First-principles data

compound; space group; case; theory; remark; result
nitrogen vacancy near the Si3N4/Si(001) interface; -; 0.2 Å from interface 2 in a-Si3N4, coordinated by 3 Si; HSE06; "one site in one model; this method missed its lab check"; "transition level above valence band of Si (0/-1) 0.71 eV; transition level below conduction band of Si (0/-1) 0.41 eV; transition level above valence band of amorphous Si3N4 (0/-1) 2.15 eV; transition level below conduction band of amorphous Si3N4 (0/-1) 2.29 eV"
Si(100)-(2×1), with one Cl on each dimer atom; -; PCl3 adsorbed, 1.18 nm² cell; optB88-vdW//r2SCAN+rVV10; not checked against measurements; molecular adsorption energy (negative if bound) -0.39 eV
dissociation step *CCO → *CO + *C on the (211) facet of Ir; -; -; r2SCAN+rVV10//rev-vdW-DF2; the same calculation in rev-vdW-DF2 missed its lab check; activation barrier from the adsorbed reactant 0.32 eV
Cu2Cd Laves phase; P63/mmc; -; r2SCAN+SOC + Boltzmann transport; the same calculation in r2SCAN missed its lab check; "phonon-limited resistivity at 373 K (along a) 8.19 μΩ cm; phonon-limited resistivity at 373 K (along c) 10.7 μΩ cm; phonon-limited resistivity at 373 K (averaged over directions) 8.88 μΩ cm"